First-principles data

Stillinger-Weber (force field) predicts that Zn3Hg2Se3Te2 in R3m, #160 (remark: without LO-TO splitting) has a highest optical phonon frequency at Γ of 312 cm^-1. r2SCAN meta-GGA gives AuPt3 in Pm-3m, #221 (remark: without LO-TO splitting) a highest optical phonon frequency at Γ of 180 cm^-1. PET-MAD-S 1.6 (machine-learned potential) gives InRu2Pa in Fm-3m, #225 ((001) plane strained biaxially by -1.6%) (remark: without LO-TO splitting) a highest optical phonon frequency at Γ of 170 cm^-1. HSE06 hybrid DFT predicts that Ca2Co3Au in R-3m (remark: doubtful; without LO-TO splitting) has a highest optical phonon frequency at Γ of 241 cm^-1. HISS predicts that ZnAuNi2 in P4/mmm, #123 (remark: doubtful: the cell isn't fully relaxed; without LO-TO splitting) has a highest optical phonon frequency at Γ of 207 cm^-1. SevenNet-0 (machine-learned potential) gives Cd2Cu2Ba2Te5 in C2/m, #12 (remark: without LO-TO splitting) a highest optical phonon frequency at Γ of 146 cm^-1. PET-OMat-S (machine-learned potential) predicts that Bi4Ni3PdZr3 in Pm, #6 (remark: without LO-TO splitting) has a highest optical phonon frequency at Γ of 193 cm^-1. PET-OMat-S (machine-learned potential) predicts that Ba8Te3SeH8 in C2/m, #12 (remark: without LO-TO splitting) has a highest optical phonon frequency at Γ of 847 cm^-1. DFT (PBEsol) predicts that Cd7Gd3 in Cmmm, #65 (remark: without LO-TO splitting) has a highest optical phonon frequency at Γ of 148 cm^-1. DFT (PBEsol) gives Bi2Zn2Mg in P-3m1, #164 (remark: without LO-TO splitting) a highest optical phonon frequency at Γ of 170 cm^-1. DFT (PBEsol) predicts that BaSrSe2O8 in P-3m1 (remark: without LO-TO splitting) has a highest optical phonon frequency at Γ of 889 cm^-1. DFT (PBEsol) gives TaCoCu4 in F-43m (remark: without LO-TO splitting) a highest optical phonon frequency at Γ of 424 cm^-1.